At the r2SCAN level, Mn6Ni16Si7 [Fm-3m, #225] (remark: without LO-TO splitting) shows a top zone-centre optical mode of 478 cm-1.
According to r2SCAN+rVV10, MgSO3·6H2O [R3, #146] (remark: without LO-TO splitting) has a top zone-centre optical mode of 3489 cm-1.
According to r2SCAN, Tl2PaF7 [C2/c] (remark: without LO-TO splitting) has a top zone-centre optical mode of 535 cm-1.
According to r2SCAN+rVV10, La5AgSe8 [I-4, #82] (remark: without LO-TO splitting) has a top zone-centre optical mode of 179 cm-1.
According to r2SCAN, tetragonal Ruddlesden-Popper Sr3Hf2O7 (remark: without LO-TO splitting) has a top zone-centre optical mode of 739 cm-1.
At the r2SCAN level, Y3CuSnS7 [P6_3, #173] (remark: without LO-TO splitting) shows a top zone-centre optical mode of 388 cm-1.
At the r2SCAN level, cubic Laves phase NbCo2 (remark: without LO-TO splitting) shows a top zone-centre optical mode of 366 cm-1.
At the r2SCAN level, Sr4Al6CrO16 [I-4m2] (remark: has imaginary modes; without LO-TO splitting) shows a top zone-centre optical mode of 989 cm-1.
At the r2SCAN+rVV10 level, K2Cd(SeCN)4·2H2O [C2/c, #15] (remark: without LO-TO splitting) shows a top zone-centre optical mode of 3727 cm-1.
According to r2SCAN+U, VP2O7 [C2/c, #15] (remark: without LO-TO splitting) has a top zone-centre optical mode of 1331 cm-1.
According to r2SCAN+rVV10, Bi2AuF12 [P-1] (remark: without LO-TO splitting) has a top zone-centre optical mode of 594 cm-1.
According to r2SCAN, ThPb3 [Pm-3m] (remark: without LO-TO splitting) has a top zone-centre optical mode of 103 cm-1.
According to r2SCAN+U, Ba3MgMo2O9 [C2, #5] (remark: without LO-TO splitting) has a top zone-centre optical mode of 777 cm-1.
At the r2SCAN level, NbGe [P2_13, #198] (remark: without LO-TO splitting) shows a top zone-centre optical mode of 289 cm-1.
At the r2SCAN+rVV10 level, tetragonal CaCl2 (remark: has imaginary modes; without LO-TO splitting) shows a top zone-centre optical mode of 259 cm-1.
At the r2SCAN level, La3Si2O8Cl [C2/c] (remark: without LO-TO splitting) shows a top zone-centre optical mode of 1018 cm-1.
At the r2SCAN+U level, MnNbO3F [P2_1/m, #11] (remark: without LO-TO splitting) shows a top zone-centre optical mode of 918 cm-1.
According to r2SCAN, YCoGe2 [Cmcm] (remark: without LO-TO splitting) has a top zone-centre optical mode of 322 cm-1.
According to r2SCAN+U+rVV10, RbMoBr6 [C2/c, #15] (remark: without LO-TO splitting) has a top zone-centre optical mode of 253 cm-1.
At the r2SCAN+rVV10 level, Se2S [P2_1, #4] (remark: without LO-TO splitting) shows a top zone-centre optical mode of 350 cm-1.
At the r2SCAN level, Na6WO6 [R-3, #148] (remark: without LO-TO splitting) shows a top zone-centre optical mode of 729 cm-1.
At the r2SCAN level, AgIrCl2F4 [C2/m, #12] (remark: without LO-TO splitting) shows a top zone-centre optical mode of 592 cm-1.
At the r2SCAN level, Ti2AlC [R3m, #160] (remark: without LO-TO splitting) shows a top zone-centre optical mode of 653 cm-1.
At the r2SCAN+rVV10 level, C6H14Cl6N2Pt [R-3m, #166] (remark: has imaginary modes; without LO-TO splitting) shows a top zone-centre optical mode of 3288 cm-1.